DFT results

Cs$_{2}$GeCl$_{6}$ (cesium hexachlorogermanate) (space group #225), Cs$_{\mathrm{i}}$[0], 36-atom cell; r²SCAN+rVV10 (remark: doubtful); net magnetic moment of the simulation cell (spin only) 0.017 Bohr magnetons; maximum local spin moment 0.005 Bohr magnetons
ordered W$_{0.5}$Mo$_{0.5}$SSe (space group #156), S$_{\mathrm{W}}$[0], 24-atom cell; PBE+D3(BJ) (remark: doubtful: the moment doesn't fit the electron count, so bands are partly filled on this k-mesh); net magnetic moment of the simulation cell (spin only) 0.512 Bohr magnetons; maximum local spin moment 0.058 Bohr magnetons
AlPSe$_{4}$ (space group #5), Se$_{\mathrm{P}}$[0], 36-atom cell; LDA (remark: doubtful); net magnetic moment of the simulation cell (spin only) 0.458 Bohr magnetons; maximum local spin moment 0.039 Bohr magnetons
YAlO$_{3}$ (yttrium orthoaluminate) (space group #167), Ba$_{\mathrm{Y}}$, 25% Ba; GGA-PBE; net magnetic moment of the simulation cell (spin only) 0.995 Bohr magnetons; maximum local spin moment 0.201 Bohr magnetons
Ag2LiCl2Br (space group P3m1), neutral Ag vacancy (next to 3 Br and 3 Cl), 24-atom cell; PBE+D3(BJ) (remark: doubtful); net magnetic moment of the simulation cell (spin only) 0.001 Bohr magnetons; maximum local spin moment 0.000 Bohr magnetons
zinc-blende CdTe (space group F-43m), neutral Cd vacancy, 32-atom cell; HSE06+D3(BJ); net magnetic moment of the simulation cell (spin only) 2 Bohr magnetons; maximum local spin moment 0.166 Bohr magnetons
HfZrTi2O8 (space group P2), neutral H interstitial, 36-atom cell; PBEsol+U (remark: doubtful); net magnetic moment of the simulation cell (spin only) 0.475 Bohr magnetons; maximum local spin moment 0.353 Bohr magnetons
Mg4TeSe3 (space group P-43m), Sb substituting for Se, 1 in 12; TPSS; net magnetic moment of the simulation cell (spin only) 1 Bohr magnetons; maximum local spin moment 0.246 Bohr magnetons
chalcopyrite silver gallium selenide, As$_{\mathrm{Se}}$, 1 in 16; r²SCAN; net magnetic moment of the simulation cell (spin only) 0.997 Bohr magnetons; maximum local spin moment 0.232 Bohr magnetons
ZnGeN$_{2}$ (zinc germanium nitride) (space group #156), Sb$_{\mathrm{Ge}}$, 1 in 9; GGA-PBEsol (remark: doubtful: the moment doesn't fit the electron count, so bands are partly filled on this k-mesh); net magnetic moment of the simulation cell (spin only) 0.755 Bohr magnetons; maximum local spin moment 0.119 Bohr magnetons
barium scandium tantalum oxide Ba$_{2}$ScTaO$_{6}$ (space group #25), Cl$_{\mathrm{O}}$ (site 1 of 5), 1 in 24; GGA-PBEsol (remark: doubtful); net magnetic moment of the simulation cell (spin only) 0.334 Bohr magnetons; maximum local spin moment 0.069 Bohr magnetons
2H-gallium arsenide, Fe$_{\mathrm{Ga}}$, 25% Fe; GGA-PBE (remark: doubtful: the moment doesn't fit the electron count, so bands are partly filled on this k-mesh); net magnetic moment of the simulation cell (spin only) 3.469 Bohr magnetons; maximum local spin moment 2.926 Bohr magnetons
orthorhombic barium titanate, N$_{\mathrm{O}}$ (next to 2 Ti), 1 in 18; GGA-PBE; net magnetic moment of the simulation cell (spin only) 1 Bohr magnetons; maximum local spin moment 0.568 Bohr magnetons
ordered Cd$_{0.5}$Zn$_{0.5}$S$_{0.5}$Se$_{0.5}$ (space group #156), Bi$_{\mathrm{Se}}$ (next to 3 Cd and 1 Zn), 1 in 8; HSE (remark: doubtful); net magnetic moment of the simulation cell (spin only) 0.006 Bohr magnetons; maximum local spin moment 0.001 Bohr magnetons
ZrHf$_{2}$SSe$_{5}$ (space group #156), Nb$_{\mathrm{Hf}}$ (site 1 of 2), 1 in 14; r²SCAN+rVV10; net magnetic moment of the simulation cell (spin only) 1 Bohr magnetons; maximum local spin moment 0.501 Bohr magnetons
cesium copper iodide CsCu$_{2}$I$_{3}$ (space group #63), V$_{\mathrm{I}}$[0] (4-fold site), 24-atom cell; GGA-PBE; net magnetic moment of the simulation cell (spin only) 0.966 Bohr magnetons; maximum local spin moment 0.074 Bohr magnetons
ordered W$_{0.25}$Mo$_{0.75}$S$_{2}$ (space group #25), Bi$_{\mathrm{Mo}}$ (site 2 of 3), 1 in 6; optB88-vdW (remark: doubtful); net magnetic moment of the simulation cell (spin only) 0.083 Bohr magnetons; maximum local spin moment 0.021 Bohr magnetons
SiO$_{2}$ (silica) (space group #1), P$_{\mathrm{O}}$ (site 6 of 8), 1 in 16; LDA; net magnetic moment of the simulation cell (spin only) 1 Bohr magnetons; maximum local spin moment 0.311 Bohr magnetons
lanthanum iron oxide La$_{3}$FeO$_{6}$ (space group #146), P$_{\mathrm{O}}$ (next to 1 Fe and 3 La), 1 in 18; GGA-PBEsol; net magnetic moment of the simulation cell (spin only) 14 Bohr magnetons; maximum local spin moment 3.607 Bohr magnetons
ordered W$_{0.5}$Mo$_{0.5}$Se$_{1.5}$Te$_{0.5}$ (space group #156), P$_{\mathrm{Te}}$, 1 in 4; GGA-PBE (remark: doubtful: the moment doesn't fit the electron count, so bands are partly filled on this k-mesh); net magnetic moment of the simulation cell (spin only) 0.612 Bohr magnetons; maximum local spin moment 0.087 Bohr magnetons
Li$_{4}$TiO$_{4}$ (lithium orthotitanate) (space group #63), V$_{\mathrm{Ti}}$[0], 36-atom cell; vdW-DF-cx; net magnetic moment of the simulation cell (spin only) 4 Bohr magnetons; maximum local spin moment 0.877 Bohr magnetons
GeSi$_{2}$N$_{4}$ (space group #6), S$_{\mathrm{N}}$ (site 5 of 8), 1 in 16; vdW-DF-C09; net magnetic moment of the simulation cell (spin only) 0.976 Bohr magnetons; maximum local spin moment 0.339 Bohr magnetons
ordered AlSe$_{0.75}$S$_{0.25}$ (space group #156), Cl$_{\mathrm{S}}$, 1 in 4; PBE+D3(BJ) (remark: doubtful); net magnetic moment of the simulation cell (spin only) 0.126 Bohr magnetons; maximum local spin moment 0.006 Bohr magnetons
ordered Hf$_{0.5}$Ti$_{0.5}$O$_{2}$ (space group #26), Ta$_{\mathrm{Hf}}$, 1 in 4; LDA (remark: doubtful: the moment doesn't fit the electron count, so bands are partly filled on this k-mesh); net magnetic moment of the simulation cell (spin only) 0.764 Bohr magnetons; maximum local spin moment 0.170 Bohr magnetons